DFT results

When Ta(HCl)(NH2)Cl2(ads) → Ta(NH2)Cl2(ads) + HCl(ads) on ε-TaN(10-11) (N termination) is calculated with r2SCAN+rVV10//rev-vdW-DF2 (remark: the same calculation in rev-vdW-DF2 missed its lab check; a reactant or product has no intact minimum), the barrier height from the adsorbed reactant to the transition state is 0.17 eV.
When *COOH → *CO2 + *H over Ru(0001) is calculated with optB88-vdW//rev-vdW-DF2 (remark: the same calculation in rev-vdW-DF2 missed its lab check), the barrier height from the adsorbed reactant to the transition state is 1.03 eV.
When *CHCHC → *CCHC + *H over Rh(111) is calculated with r2SCAN+rVV10//rev-vdW-DF2 (remark: the same calculation in rev-vdW-DF2 missed its lab check; the slab's lower magnetic state isn't used), the barrier height from the adsorbed reactant to the transition state is 0.75 eV.
When the reaction TiCpCl3* → TiCl3* + (Cp)* on Si-terminated C54-TiSi2(111) precovered with 8.8 Cl per nm² (1.36 nm² cell) is calculated with optB88-vdW//rev-vdW-DF2 (remark: the same calculation in rev-vdW-DF2 missed its lab check on clean surfaces' barriers; the surface itself rearranges; the layer rearranges into a lower form than its reference; counts from the reactant's rearranged layer; the top may be too high, as its layer is in a higher form than the reactant's; the search may have missed a lower arrangement of the layer; may include a further rebuilding of the surface; a lower path may have been missed; only an estimate, as no saddle converged), the barrier height from the adsorbed reactant to the transition state is 3.92 eV.
When the reaction NH3* → NH2* + H* on Ru/Si-terminated CsCl-type RuSi(110) is calculated with rev-vdW-DF2 (remark: this method missed its lab check), the barrier height from the adsorbed reactant to the transition state is 1.44 eV and the apparent activation energy relative to the gas-phase reactant is 0.45 eV.
We ran rev-vdW-DF2 on the elementary step Ir(cyclo[CH2CHCHCHCHCH])(ads) → Ir(ads) + cyclo[CH2CHCHCHCHCH](ads) on the Ir(211) surface (remark: this method missed its lab check; a lower path, on which other bonds change too, may exist) and found that its barrier height from the adsorbed reactant to the transition state is 0.89 eV.
We ran rev-vdW-DF2 on the reaction NHN* → N2* + H* on Mo(321) (remark: this method missed its lab check) and found that its barrier height from the adsorbed reactant to the transition state is 0.62 eV.
We ran r2SCAN+rVV10//rev-vdW-DF2 on H transfer from Cu(acac)2* to the Cu(111) surface to give Cu(CH3C(O)CHC(CH2)O)(acac)* + H* (acac: acetylacetonate) (remark: the same calculation in rev-vdW-DF2 missed its lab check) and found that its barrier height from the adsorbed reactant to the transition state is 0.97 eV and its apparent activation energy relative to the gas-phase reactant is -1.03 eV.
We ran optB88-vdW//rev-vdW-DF2 on the surface dissociation step CH3CH(CH3)NC(CH3)N* + * → CH3C(CH3)NC(CH3)N* + H* on Al/Ni-terminated NiAl(110) (remark: the same calculation in rev-vdW-DF2 missed its lab check) and found that its barrier height from the adsorbed reactant to the transition state is 1.11 eV.
We ran r2SCAN+rVV10//rev-vdW-DF2 on the reaction Mo(NH3)Cl5* → MoCl5* + NH3* on Mo/N-terminated β-Mo2N(001) (remark: the same calculation in rev-vdW-DF2 missed its lab check; may include the slab's own magnetism; only an estimate, as no saddle converged) and found that its barrier height from the adsorbed reactant to the transition state is 0.78 eV.
We ran RPBE//rev-vdW-DF2 on the reaction NiO(EtCp)* → NiO* + (EtCp)* on Ni(111) (remark: the saddle has no imaginary mode on a rigid slab; close to its periodic image, so may depend on the cell's size; DFT didn't follow the whole path) and found that its barrier height from the adsorbed reactant to the transition state is 1.32 eV.
We ran RPBE//rev-vdW-DF2 on the surface dissociation step SiCl2F2* + * → SiClF2* + Cl* on Ni/Si-terminated NiSi(111) (remark: the reactant is unbound in this method, so this means little) and found that its barrier height from the adsorbed reactant to the transition state is 0.74 eV.
When bromine transfer from adsorbed MoOBr2 to the Si-terminated (10-11) surface of hexagonal MoSi2 to form adsorbed MoOBr is calculated with RPBE//rev-vdW-DF2, the barrier height from the adsorbed reactant to the transition state is 0.77 eV.
We ran rev-vdW-DF2 on *SiH2CH3 → *SiHCH3 + *H over W(110) (remark: this method missed its lab check) and found that its barrier height from the adsorbed reactant to the transition state is 0.04 eV.
We ran r2SCAN+rVV10//rev-vdW-DF2 on the reaction Cu(hfac)(vtms)* → Cu(CF3C(O)CC(CF3)O)(vtms)* + H* on Al-terminated θ-CuAl2(001) precovered with 5.5 CH3 per nm² (1.83 nm² cell, hfac: hexafluoroacetylacetonate, vtms: vinyltrimethylsilane, SiC5H12) (remark: the same calculation in rev-vdW-DF2 missed its lab check on clean surfaces' barriers; the surface itself rearranges; the layer rearranges into a higher form than its reference, and a lower one may exist; it may split as it lands) and found that its barrier height from the adsorbed reactant to the transition state is 1.97 eV.
We ran r2SCAN+rVV10//rev-vdW-DF2 on the reaction AlClF* → AlF* + Cl* on Al-terminated Al3Ta(110) (remark: the same calculation in rev-vdW-DF2 missed its lab check) and found that its barrier height from the adsorbed reactant to the transition state is 0.88 eV.
When the elementary step CH3CH* → CH3* + CH* on Si-terminated IrSi(011) (b < a < c setting) is calculated with optB88-vdW//rev-vdW-DF2 (remark: the same calculation in rev-vdW-DF2 missed its lab check), the barrier height from the adsorbed reactant to the transition state is 1.89 eV.
We ran RPBE//rev-vdW-DF2 on the elementary step *PO → *O + *P on the Si-terminated (111) surface of CoSi2 and found that its barrier height from the adsorbed reactant to the transition state is 0.91 eV.
When *Al(C2H5)Cl → *Al(C2H5) + *Cl on Al3Ti(110) (Al-terminated) is calculated with r2SCAN+rVV10//rev-vdW-DF2 (remark: the same calculation in rev-vdW-DF2 missed its lab check; the top lies below the separated reactants or products), the barrier height from the adsorbed reactant to the transition state is 0.26 eV.
We ran RPBE//rev-vdW-DF2 on Al–Br bond cleavage (Al(CH3CH(CH2)CH3)2Br* → Al(CH3CH(CH2)CH3)2* + Br*) on the Al termination of γ-TiAl(110) and found that its barrier height from the adsorbed reactant to the transition state is 0.10 eV and its apparent activation energy relative to the gas-phase reactant is -0.01 eV.